one Si atom on a free-standing h-BN monolayer with a single-hexagon pore (six atoms removed), each of the 6 pore-edge atoms saturated by one H, as landed by HSE06-D3(BJ) on r2SCAN+rVV10 geometries -> calculated HOMO–LUMO gap at the Γ point in a periodic sheet of 72 atoms 3.04 eV
one F atom on free-standing monolayer 1H-WS2 with two S vacancies, one in each face and as close as they can be, at the transition state for passing through by r2SCAN+rVV10 (remark: bonds of the sheet break open) -> calculated HOMO–LUMO gap at the Γ point in a periodic sheet of 79 atoms 0.75 eV
single F atom on a freestanding h-BN monolayer with one N vacancy, landing site on approach from the lower side, the relaxed defect's two faces being inequivalent (one labelled upper) by r2SCAN+rVV10 -> calculated HOMO–LUMO gap at the Γ point in a periodic sheet of 71 atoms 4.23 eV
one Se atom on a free-standing trigonal-prismatic (1H) WS2 monolayer with one missing S in each face at the closest possible spacing, as landed by HSE06-D3(BJ) on r2SCAN+rVV10 geometries -> calculated HOMO–LUMO gap at the Γ point in a periodic sheet of 79 atoms 1.93 eV